Calculated properties

formula & system & theory & remark & surface-normal component of the infrared intensity per cell [km/mol] \\
\hline
α-cristobalite SiO$_{2}$(101) slab bearing 4.9 single silanols (≡Si-OH) per square nanometer of surface & band of the bend of OH bonded to Si (mixed with the Si-O stretch of OH bonded to Si; the higher in wavenumber of 2 such; one mode per cell) at the reacting site after the step O-H* + HfCl4 → O-HfCl3* + HCl, A$_{cell}$ = 1.6 nm² & r²SCAN+rVV10 & not checked against measurements; the product may have lower forms & 52 \\